Calculated properties

Au6CaLa5 in Immm was studied in r2SCAN, where its V_zz at the Ca nucleus equals -0.28 ×10²¹ V/m², its asymmetry parameter of the electric field gradient at Ca equals 0.65, its abs(C_Q) for Ca equals 0.274 MHz and its Ca NQR frequency ν_NQR (highest line) equals 0.056 MHz.
Within r2SCAN+rVV10, AsK2Na in P6_3/mmc is found to have an E(VB) − E(VB−1) of 0.00 eV.
suzukiite (BaO7Si2V) was studied in r2SCAN+U, where its Pugh's ductility index (B/G) equals 1.83, its longitudinal speed of sound equals 6.54 km/s, its sound velocity v_T (shear mode) equals 3.67 km/s, its average elastic wave velocity v_m equals 4.09 km/s, its θ_D equals 515 K and its minimum lattice thermal conductivity equals 1.4 W/(m·K).
ordered Ba0.2Ca0.8Te in C2/m was studied in HSE06, where its theoretical direct gap E_g^dir equals 2.78 eV, its theoretical band gap including spin-orbit coupling equals 1.92 eV and its theoretical minimum direct band gap with spin-orbit coupling equals 2.52 eV.
Within r2SCAN+rVV10, C18H20O8P2Pb in C2 is found to have a C 2p electron count per atom (filled states) of 2.9, a carbon 2p band centre (filled states only, valence band top at zero) of -4.16 eV, a P 3p electron count per atom (filled states) of 1.6, a phosphorus 3p band centre (filled states only, valence band top at zero) of -5.12 eV, an O 2p electron count per atom (filled states) of 4.8 and an oxygen 2p band centre (filled states only, valence band top at zero) of -3.03 eV.
Within r2SCAN, RbTl2MgF5 in Immm is found to have an E(VB) − E(VB−1) of 0.01 eV.
Within r2SCAN, Ni2Sn2Y in I4/mmm is found to have an average interband dielectric loss factor ε″ over the 800–2500 nm band of 19.
Within r2SCAN, Y3PdCu2 in P4/mmm is found to have an interband ε_2 at 0.5 eV of 64, an interband ε_2 at 0.75 eV of 37, an interband ε_2 at 1 eV of 22, an interband ε_2 at 1.25 eV of 15, an interband ε_2 at 1.5 eV of 10 and an interband ε_2 at 2 eV of 6.5.
IMgNaTe in P3m1 was studied in r2SCAN+rVV10, where its E_above_hull equals 52 meV/atom, its energy of cohesion equals 2.92 eV per atom, its theoretical density equals 3.78 g/cm^3 and its E_form (SOC) equals -1.186 eV per atom.
GaNiPd3 in C2/m was studied in r2SCAN, where its enthalpy of formation equals -0.32 eV per atom.
AsCa2InSb in P2_1/m was studied in HSE06, where its theoretical E_gap equals 0.00 eV.
Bi2ILuO4 in P4/mmm was studied in r2SCAN, where its in-plane (ab) electron effective mass equals 0.19 m_0 and its electron mass parallel to the c-axis equals 0.46 m_0.
As2BaNi4 in Cmmm was studied in r2SCAN, where its plasma frequency ω_p equals 2.92 eV, its r.m.s. Fermi speed equals 2.64 ×10⁵ m/s, its figure of merit ρ_0λ equals 17.2 ×10⁻¹⁶ Ω m², its lowest Drude plasma frequency equals 2.00 eV, its largest intraband plasma frequency equals 3.80 eV and its resistivity × MFP along the best axis equals 10.5 ×10⁻¹⁶ Ω m².
Within r2SCAN+rVV10, C13H14BrNO3S in P-1 is found to have an electron DOS effective mass of 4.1 m_0, an effective conduction band density of states (300 K) of 2.1e+20 cm⁻³, an energy distance from the lowest conduction band to the next of 0.04 eV, a hole mass of 6.1 m_0, a m_dh* of 9.0 m_0 and a N_v at 300 K of 6.8e+20 cm⁻³.
TiZn in P4/mmm was studied in r2SCAN, where its mean combined spin moment of each Ti atom and the polarization it induces equals 0.95 μ_B.
Au2O11Se4 in C2/c was studied in r2SCAN, where its b-axis hole mass m_h,b equals 2.6 m_0, its hole effective mass at 14° from the a* axis equals 12 m_0 and its valence-band hole effective mass at an angle of 14° to c equals 39 m_0.